{"formula": "reaction TaH2Cp2* → TaH2(Cp)* + (Cp)* on N-terminated ε-TaN(10-11)", "xc": "harmonic transition-state theory on RPBE//rev-vdW-DF2", "remark": "an adsorbate's ring lies on the surface, and has nearly left its metal", "log10 of the forward rate constant in s⁻¹ (200 °C)": 12.8, "log10 of the forward rate constant in s⁻¹ (300 °C)": 12.9, "log10 of the forward rate constant in s⁻¹ (400 °C)": 13.0}
{"formula": "rutile titanium(IV) oxide", "sg": "P4_2/mnm", "case": "(Mg(Ti) + v(O)) complex, charge -1, spin 1/2, about C1 symmetry, nucleus: Ti with 6 O at 1.91 to 2.03 Å, 3.53 Å from the atom with the most spin, mean of 2 alike", "xc": "DD-PBE0 on HSE06 geometries", "net spin on the atom (in its Voronoi cell) [electrons]": 0.020}
{"formula": "intermediate in the aqueous oxidation of the Si-H bond of Si(SiH3)3-H (a cluster model of silicon) by HO2⁻", "case": "no further explicit waters, etchant at 1 mol/L, multistep oxidation; at this point: adduct", "xc": "ωB97M-V/SMD//B3LYP-D4", "Si-H Wiberg bond order (bond to the leaving group)": 0.87, "intrinsic atomic orbital charge on the central Si [e]": 0.39, "intrinsic atomic orbital charge on the leaving H [e]": -0.17, "Si-O Wiberg bond order (new bond)": 0.40}
{"formula": "a-LaAlO3", "case": "reaction La-O + HCl → La-Cl + H-O of one molecule with one La-O bond, for one 2.5 Å bond chosen for a low-energy transition state, attacked La bonded to 6 O, leaving O bonded to 1 Al and 3 La at 91°, 111° and 141° to that bond", "xc": "r2SCAN+rVV10", "remark": "this method missed its lab check on reaction energies; a learned potential made the glass; other bonds change too; the search is unsure in glasses with a metal; the molecule falls apart with no barrier", "free energy of reaction (each gas at 1 bar, 25 °C) [eV]": -0.50, "free energy of reaction (each gas at 1 bar, 400 °C) [eV]": 0.11, "free energy of reaction (each gas at 1 bar, 900 °C) [eV]": 0.89}
{"formula": "dissociation of adsorbed Ni(CH2CHCH2)2 into adsorbed Ni(CH2CHCH2)(CH2CHCH) and H on the Cl-covered, Si-terminated NiSi2(111) surface (7.8 Cl nm⁻²)", "case": "cell cross-section 1.15 nm^2", "xc": "r2SCAN+rVV10//rev-vdW-DF2", "remark": "the same calculation in rev-vdW-DF2 missed its lab check on clean surfaces' barriers; the surface itself rearranges; the layer rearranges into a higher form than its reference, and a lower one may exist; it binds differently on the clean surface", "energy of the transition state less that on the clean surface, both relative to the gas [eV]": 3.40}
{"formula": "amorphous In-Ga mixed oxide with a molar In-to-Ga ratio of 1:1", "case": "O atom (bonded to 4 In; 3.56 Å from the defect) at an O vacancy holding one H (charge -1; as H on metal; the missing O was bonded to 4 In; nearest metals In at 2.0 Å, In at 2.1 Å, In at 2.3 Å, In at 2.4 Å and In at 3.8 Å)", "xc": "r2SCAN", "remark": "not checked against measurements; a learned potential made the glass; it may ionize in a larger cell; metals trap two of the electrons, and in HSE06 such forms are almost never as stable as charge +1; without the cell's charged background, about 0.2 eV higher per unit of positive charge; with the core hole its sign may differ", "initial-state O 1s binding-energy shift (relative to its element's mean in the defect-free film) [eV]": 0.20, "initial-state O 1s binding-energy shift (relative to the same atom without the defect) [eV]": -0.03}
{"formula": "the reaction MoH2Cp2* + O* → MoH2(Cp)* + cyclo[CH(O)CHCHCHCH]* on Mo(110) precovered with 11.4 O per nm²", "case": "1.75 nm² cell", "xc": "harmonic transition-state theory on rev-vdW-DF2", "remark": "this method missed its lab check on clean surfaces' barriers; an adsorbate's ring lies on the surface, and has nearly left its metal; the layer rearranges into a lower form than its reference; the layer has a lower arrangement that the search missed; the barrier may be far too high, as the path may not begin at the reactant's lowest pose; the barrier may be too low, as DFT didn't follow the whole path; DFT didn't follow the whole path; may be too fast, as any rise to the separated fragments isn't counted", "log10 of the forward rate constant in s⁻¹ (200 °C, per site at unit coverages)": -9.7, "log10 of the forward rate constant in s⁻¹ (300 °C, per site at unit coverages)": -5.7, "log10 of the forward rate constant in s⁻¹ (400 °C, per site at unit coverages)": -2.9}
{"formula": "gaseous SnMe3(NiPr2)", "case": "name: (diisopropylamido)trimethyltin", "xc": "binary-encounter-Bethe (BEB) theory on Hartree-Fock orbitals with an ωB97M-V threshold", "remark": "not checked against measurements", "total electron-impact ionization cross section at 8 eV [Å²]": 0.178, "total electron-impact ionization cross section at 10 eV [Å²]": 0.642, "total electron-impact ionization cross section at 12 eV [Å²]": 1.45, "total electron-impact ionization cross section at 15 eV [Å²]": 3.78, "total electron-impact ionization cross section at 20 eV [Å²]": 10.8, "total electron-impact ionization cross section at 30 eV [Å²]": 20.9}
{"formula": "monoclinic zirconium(IV) oxide", "sg": "P2_1/c", "case": "Sr(Zr) defect, charge -1, spin 1/2, about C1 symmetry, nucleus: O with 1 O at 2.09 Å and 4 Zr at 2.20 to 2.44 Å, 2.09 Å from the atom with the most spin", "xc": "HSE06", "remark": "this charge is never the stable one", "principal ¹⁷O hyperfine value (smallest in size) [MHz]": -11.6, "principal ¹⁷O hyperfine value (middle in size) [MHz]": -12.7, "principal ¹⁷O hyperfine value (largest in size) [MHz]": -214, "core-polarization part of the isotropic ¹⁷O hyperfine coupling [MHz]": 57.8}
{"formula": "vacancy on the C site near the Al2O3-on-4H-SiC(0001) interface", "case": "C-terminated (000-1) 4H-SiC/Al2O3 interface 2, site 5.9 Å from it on the 4H-SiC side, bonded to 4 Si", "xc": "HSE06", "remark": "one site in one model; a metastable level; this method missed its lab check; includes rebonding", "vertical level above valence band of 4H-SiC (charge -1 to -2) [eV]": 3.55, "relaxation energy after the vertical transition (charge -1 to -2) [eV]": 0.77, "vertical level above valence band of 4H-SiC (charge -2 to -1) [eV]": 2.18, "relaxation energy after the vertical transition (charge -2 to -1) [eV]": 0.61, "mass-weighted displacement ΔQ between the charge states (-1/-2) [amu^½ Å]": 2.6}
{"formula": "aqueous species Fe(C3H2O4)(OH)(H2O)2⁻", "case": "trigonal bipyramidal, quintet, ligand bound by 2 carboxyl O; ligand, in any protonation state: malonate", "xc": "ωB97M-V/SMD//B3LYP-D4 with no outer waters", "intrinsic atomic orbital charge on Fe [e]": 1.38, "intrinsic atomic orbital charge on the malonate ligand [e]": -1.76, "mean intrinsic atomic orbital charge per water ligand [e]": 0.07, "intrinsic atomic orbital charge on the hydroxide ligand [e]": -0.77, "intrinsic atomic orbital charge on the most positive H [e]": 0.432, "spin population on Fe": 3.75}
{"formula": "cubic zinc monoselenide", "case": "Se(Zn) defect, total spin moment of 0 μB in the 0 charge state and 1 μB in the -1 charge state", "xc": "r2SCAN", "remark": "a lower electronic state was found; one vibration describes it poorly; such barriers missed their lab check, and real ones can be far lower", "classical capture barrier from the configuration-coordinate curves (electron capture at charge 0) [eV]": 0.10}
{"formula": "CH3 adsorbed on Al-terminated Al3Ta(110) precovered with 7.2 Br per nm²", "case": "1.4 nm² cell", "xc": "rev-vdW-DF2", "remark": "the surface itself rearranges; the layer rearranges into a lower form than its reference; may include a further rebuilding of the surface", "net Bader charge on the adsorbate [e]": -0.68, "work function change on adsorption [eV]": 0.04, "highest harmonic wavenumber of the adsorbate [cm-1]": 3047}
{"formula": "diamond cubic elemental silicon", "case": "(Al(Si) + Pt(Si)) complex, ground-state structure at each charge state q", "xc": "r2SCAN", "lowest principal value of the elastic dipole (positive if it expands the crystal) (charge +1, Fermi level at the valence band top) [eV]": 0.6, "middle principal value of the elastic dipole (positive if it expands the crystal) (charge +1, Fermi level at the valence band top) [eV]": 3.0, "highest principal value of the elastic dipole (positive if it expands the crystal) (charge +1, Fermi level at the valence band top) [eV]": 3.0}
{"formula": "MgZn3Se4", "sg": "P-43m", "case": "Pd(i) defect, atomically ordered alloy", "xc": "r2SCAN with HSE06 band edges", "remark": "a lower state may be missing", "lowest stable charge [e]": 0.00}
{"formula": "hexagonal gallium mononitride", "case": "Ir(i) defect, charge 0, spin 1/2, about Cs symmetry, nucleus: Ga with 4 N at 1.91 to 2.06 Å and 1 Ir at 2.43 Å, 2.43 Å from the atom with the most spin, mean of 2 alike", "xc": "r2SCAN on HSE06 geometries", "remark": "the isotropic part lacks core polarization; in a test radical the isotropic part was over 25% off the all-electron value", "isotropic ⁶⁹Ga hyperfine coupling a [MHz]": -91.3, "axial ⁶⁹Ga hyperfine coupling b (A∥ = a + 2b) [MHz]": 4.70}
{"formula": "Al3Hf", "sg": "I4/mmm", "case": "free-standing (112) slab, 1.88 nm thick,, TiAl3-type structure, 8 atomic layers, 300 K, conduction along [11-1]", "xc": "RPBE on rescaled r2SCAN geometries", "remark": "not checked against measurements", "ballistic conductance per width (Fermi level shifted by -0.2 eV) [G₀/nm]": 9.16, "ballistic conductance per width (Fermi level shifted by -0.1 eV) [G₀/nm]": 8.48, "ballistic conductance per width (Fermi level shifted by +0.1 eV) [G₀/nm]": 8.57, "ballistic conductance per width (Fermi level shifted by +0.2 eV) [G₀/nm]": 7.69}
{"formula": "added fluorine atom in amorphous Ta50N32O18", "case": "in one cell, at the most stable site, with nearby atoms Ta 2.09, Ta 2.12, Ta 2.23, O 2.40 Å away", "xc": "r2SCAN", "remark": "a learned potential made the glass", "vibrational frequency of F in the fixed host (lowest of three modes) [cm⁻¹]": 259, "vibrational frequency of F in the fixed host (middle of three modes) [cm⁻¹]": 379, "vibrational frequency of F in the fixed host (highest of three modes) [cm⁻¹]": 533}
{"formula": "gas-phase protolysis Pt(CH3)Cp(OH)2 + H2O → PtCp(OH)3 + CH4", "xc": "ωB97X-D3(BJ)", "Pt-O distance (new bond in the first product) [Å]": 1.97, "Pt-O Mayer bond order (new bond in the first product)": 0.83, "Hirshfeld charge on the Pt in the first product [e]": 0.65, "H-C distance (new bond in the second product) [Å]": 1.10, "H-C Mayer bond order (new bond in the second product)": 1.00}
{"formula": "MoSe2, 5 layers, stacking sequence AbA/BcB/CaC/AbA/CaC", "case": "sites labeled bottom to top, uppercase for anions and lowercase for cations", "xc": "rev-vdW-DF2", "remark": "not checked against measurements; sensitive to the choice of valence shells", "interlayer binding energy (per interface) [meV/Å²]": 22.61}
{"formula": "Rh(111) with no preadsorbed species", "case": "band of the antisymmetric C-H stretch of CH3 bonded to N (2 modes per cell) at the reacting site before the step NMe2* + H* → HNMe2 (earlier: HNMe2 dissociates at a bond to H), supercell cross-section 1.0 nm²", "xc": "r2SCAN+rVV10", "remark": "not checked against measurements", "infrared intensity (per cell, field normal to the surface) [km/mol]": 0.0}
{"formula": "amorphous In-Ga-Zn oxide (In:Ga:Zn = 5:1:6)", "case": "In atom (bonded to 6 O; to 5 O without the defect; 3.72 Å from the defect) at an O vacancy (charge +2; the missing O was bonded to 4 Zn; nearest metals Zn at 2.5 Å, Zn at 2.6 Å, Zn at 2.6 Å, Zn at 2.9 Å and Zn at 3.0 Å)", "xc": "HSE06 on r2SCAN geometries", "remark": "such values missed their lab check, which had only other elements; a learned potential made the glass", "quadrupole coupling C_Q of ¹¹⁵In [MHz]": 293}
{"formula": "elementary step CH3CHCH3* + * → CH3CCH3* + H* on Ni2Al3(10-11) with Al termination", "xc": "optB88-vdW//rev-vdW-DF2", "remark": "not checked against measurements", "reaction energy (each species adsorbed separately) [eV]": 0.09}
{"formula": "a single Ta adatom on Cu(100) under 3% of biaxial tension", "xc": "r2SCAN+rVV10", "remark": "functionals disagree on its spin", "distance to the nearest Cu atom (at the easiest hop's saddle) [Å]": 2.31, "height above the clean surface's outermost atom (at the easiest hop's saddle) [Å]": 1.42, "Bader charge (at the easiest hop's saddle) [e]": 0.73, "magnitude of its Hirshfeld spin moment (at the easiest hop's saddle) [μB]": 1.52}